silicon substituting for tungsten at the (211) twin boundary in C11b WSi2, substituting on the most open W site, one antisite atom per 0.85 nm² | r2SCAN (remark: not checked against measurements) | E_seg relative to a substitutional site in bulk WSi2 (negative if bound): -1.85 eV